DFT results

delafossite LaCuO2 in R-3m, +2.4% biaxial strain in the (0001) plane by DFT-HSE06 (remark: doubtful) → ⟨σ_∥⟩ (tension positive) 4.045 GPa
CdAl2GeN4 in I-42m, tetragonal by N12 → reciprocal of the direction-averaged inverse hole effective mass 2.162 m0, Hill-averaged shear modulus G_H 97.19 GPa, E_Hill 248.3 GPa, elastic modulus C11 277.5 GPa, elastic modulus C12 140.4 GPa
MgCuSi in P4/nmm by PET-OMAD-S (machine-learned potential) → volume per atom 15.5 Å³/atom
MgSnS3 in R-3 by r2SCAN+SOC (remark: doubtful: it includes the strain energy of another functional's geometry) → ΔH_f -0.94 eV per atom
stannite-type CZTS, +2.25% uniaxial strain along [100], other dimensions held by DFT-r2SCAN → frequency of the lowest Γ-point optical mode (negative values denote imaginary frequencies) 75.08 cm⁻¹
Ga4N2PSb in Cm, monoclinic by DFT-PBEsol → bulk modulus K 41 GPa
InGa5P5Sb in P3m1, +1.2% biaxial strain in the (0001) plane by GFN1-xTB (tight binding) → volume per atom 24.2 Å³/atom
TiIrAgAl6 in P4mm, tetragonal by DFT-r2SCAN → volume per atom 18.4 Å³/atom
InGa2P3 in P3m1, trigonal, -0.8% biaxial strain in the (0001) plane by GFN1-xTB (tight binding) → volume per atom 23.2 Å³/atom
open-framework Si (Si24) in Cmcm, +1% biaxial strain in the (010) plane by GFN1-xTB (tight binding) → strain-induced change in total energy 1.964 meV/atom, ⟨σ_∥⟩ (tension positive) 1.302 GPa
Mg4NbPN6 in Cm, monoclinic by DFT-HSE06 (remark: doubtful: it includes the strain energy of another functional's geometry) → ΔH_f -1.00 eV per atom
GaAl3N4 in Amm2, -1% uniaxial strain along [100] by DFT-PBEsol → volume per atom 10.6 Å³/atom
Ba2ZnSeO6 in Fm-3m, cubic, +2.4% biaxial strain in the (001) plane, other dimensions held by DFT-PBEsol → frequency of the lowest Γ-point optical mode (negative values denote imaginary frequencies) 70.48 cm⁻¹
WNi3Zn2 in P4/mmm, tetragonal by DFT-HSE06 (remark: without LO-TO splitting) → ω_max(Γ) 250 cm⁻¹
Cd2Si2P3Sb in C2, monoclinic by r2SCAN0 → calculated band gap 2.26 eV
YScB4 in P6/mmm by DFT-PBEsol → bulk modulus K 185 GPa
Mo6B3C in Amm2, -1% biaxial strain in the (001) plane by DFT-r2SCAN → frequency of the lowest Γ-point optical mode (negative values denote imaginary frequencies) 132.6 cm⁻¹
WPd3 in P63/mmc, on the lattice of WRh3 by DFT-PBEsol (remark: without LO-TO splitting) → ω_max(Γ) 251 cm⁻¹
Li2NaInCl6 in R3, rhombohedral, -2.4% biaxial strain in the (10-10) plane, other dimensions held by DFT-PBEsol → strain-induced change in total energy 5.102 meV/atom, ⟨σ_∥⟩ (tension positive) -1.670 GPa
KLiCu2Br4 in I222, orthorhombic, -0.5% uniaxial strain along [010] by CHGNet 0.3.0 (machine-learned potential) → strain-induced change in total energy 0.026 meV/atom, σ_uniaxial (tensile > 0) -0.060 GPa
In4AlPAs4 in Imm2, orthorhombic, at 1.5 GPa by DFT-PBEsol → frequency of the lowest Γ-point optical mode (negative values denote imaginary frequencies) 42.03 cm⁻¹
Li2CdGeSe2Te2 in Fmm2, orthorhombic, +2% biaxial strain in the (010) plane by PBEsol+D3 (remark: without LO-TO splitting) → ω_max(Γ) 405 cm⁻¹
Ca2PdH4 in I4/mmm, tetragonal by LAK → electron effective mass m* 0.27 m0
InGa3P4 in Pm, monoclinic, at 1.5 GPa by GFN1-xTB (tight binding) (remark: without LO-TO splitting) → ω_max(Γ) 364 cm⁻¹
PtV2S4Se2 in C2/m, monoclinic by BEEF-vdW → average DOS within approximately ±0.2 eV of the Fermi level 0.226 states/eV per atom
Sr2Ge in Fm-3m by DFT-r2SCAN → reciprocal of the direction-averaged inverse hole effective mass 0.622 m0, Hill-averaged shear modulus G_H 19.25 GPa, E_Hill 47.59 GPa, elastic modulus C11 68.78 GPa, elastic modulus C12 10.65 GPa
Ir3Mg in Cmmm, orthorhombic by PET-MAD-S 1.6 (machine-learned potential) → volume per atom 14.4 Å³/atom
Fe5SiAs in P4/mmm, tetragonal, -3% biaxial strain in the (001) plane, other dimensions held by DFT-PBEsol → average DOS within approximately ±0.2 eV of the Fermi level 1.203 states/eV per atom, near-E_F spin polarization -49.57 %, maximum local spin moment 2.134 Bohr magnetons, strain-induced change in total energy 29.70 meV/atom, ⟨σ_∥⟩ (tension positive) -13.87 GPa
Al4GeO8 in C2/m by DFT-PBEsol → transverse sound velocity v_t of the polycrystalline aggregate 5.010 km s⁻¹, elastic Debye temperature θ_D 771.1 K
Al4P2AsSb in Pmm2, at 1.5 GPa by GFN1-xTB (tight binding) → volume per atom 21.7 Å³/atom
Sr3PbTe4 in Pmmm by DFT-r2SCAN → ΔH_f -1.65 eV per atom
thortveitite-type Sc2Ge2O7 in C2/m by DFT-PBEsol → highest phonon frequency at q = 0 for the cell used in the calculation 993.0 cm⁻¹